First-principles data

- orthorhombic Y4BiAsO4 in Cmmm, no. 65: TM V/N 18.9 A^3/atom
- BaSnTeO6 in P-6c2: r2SCAN V/N 15.9 A^3/atom